DFT results

- clean a-InGaZnO4 slab, surface Ga atom (bonded to H and 3 O; 1.9 Å below the adsorbate-free surface's top heavy atom) beside reacted SiH3(NMe2) (split into C2H8NSi (on O and Zn) and H (on Ga)), surface coverage 0.86 nm⁻²: PBEsol ΔSCF on r2SCAN+rVV10 geometries (remark: its lab check passed, but had no case like this; one small patch, and a learned potential made the glass; other products may be lower) Ga 2p3/2 BE shift from the substrate signal -0.02 eV
- GaN(10-10) (clean surface), surface Ga atom (bonded to 3 N, and to O of the adsorbate; 0.1 Å below the adsorbate-free surface's top heavy atom) beside reacted acetic acid (split into C2H3O2 (on Ga) and H (on N)), surface coverage 1.01 nm⁻²: HSE06 ΔSCF on r2SCAN+rVV10 geometries (remark: its lab check passed, but had no case like this; other products may be lower) Ga 2p3/2 BE shift from the substrate signal 0.89 eV
- pristine Mo(110), Ga atom (bonded to 3 C, and to 3 Mo of the surface) of intact adsorbed GaEt3, surface coverage 0.89 nm⁻²: PBEsol ΔSCF on r2SCAN+rVV10 geometries (remark: not checked against measurements; at best metastable, as a reacted form is lower) core-level Ga 2p3/2 binding-energy shift (relative to Ga bonded to 3 C in gaseous GaEt3, after adding the adsorbate-free surface's work function) -1.97 eV
- clean β-Ga2O3(010) surface, surface Ga atom (bonded to 3 O, and to Cl of the adsorbate; 0.1 Å above the adsorbate-free surface's top heavy atom) beside the adsorbed product of the step MoO2Cl2 → MoO2Cl* + Cl*, surface coverage 0.73 nm⁻²: HSE06 ΔSCF on r2SCAN+rVV10 geometries (remark: its lab check passed, but had no case like this; the surface is metastable, as it has a lower form; the product may have lower forms) Ga 2p3/2 BE shift from the substrate signal 0.10 eV
- bare GaAs(110), surface Ga atom (bonded to 3 As, and to Br of the adsorbate; 0.2 Å below the adsorbate-free surface's top heavy atom) beside reacted HBr (split into Br (on Ga) and H (on As)), coverage 0.74 per nm²: PBEsol ΔSCF on r2SCAN+rVV10 geometries (remark: its lab check passed, but had no case like this; other products may be lower) Ga 2p3/2 BE shift from the substrate signal -0.21 eV
- surface-hydroxylated m-HfO2(-111) (2.3 OH_t and 2.3 OH_br per nm²), Ga atom (bonded to 3 C, and to O of the surface) of intact adsorbed GaEt3, surface coverage 0.76 nm⁻²: r2SCAN ΔSCF on r2SCAN+rVV10 geometries (remark: not checked against measurements) core-level Ga 2p3/2 binding-energy shift (relative to Ga bonded to 3 C in gaseous GaEt3) -1.79 eV, initial-state part of the Ga 2p3/2 shift (relative to Ga bonded to 3 C in gaseous GaEt3) -0.73 eV, final-state (screening) part of the Ga 2p3/2 shift (relative to Ga bonded to 3 C in gaseous GaEt3) -1.06 eV